DFT-r2SCAN predicts that Sr2Ni8P (Amm2) has an enthalpy of formation of -0.18 eV atom⁻¹.

DFT-r2SCAN gives Os2Fr3O8 (R-3m) an enthalpy of formation of -1.45 eV atom⁻¹.

DFT-r2SCAN predicts that ZnZr3S (Cmcm) has an enthalpy of formation of -0.88 eV atom⁻¹.

DFT-r2SCAN gives Sr3CaN2Cl2 (Cm) an enthalpy of formation of -1.70 eV atom⁻¹.

r2SCAN+rVV10 predicts that SnNa2Se3 (C2/m) has an enthalpy of formation of -0.95 eV atom⁻¹.

DFT-r2SCAN predicts that Cr4GeSe8 (R-3m) has an enthalpy of formation of -0.63 eV atom⁻¹.

DFT-r2SCAN gives Sn4Zr5 (P63/mcm) an enthalpy of formation of -0.65 eV atom⁻¹.

DFT-r2SCAN gives Al9Pd4Y11 (Cmmm) an enthalpy of formation of -0.65 eV atom⁻¹.